| Crystal | Space group | System | Functional | Result |
|---|---|---|---|---|
| SnCoY | Pnma, orthorhombic | without spin polarization | r2SCAN+rVV10 | ΔEf -0.5 eV/atom |
| defect chalcopyrite Ga2ZnTe4 | - | - | r2SCAN+rVV10 | volume 30 Å³/atom |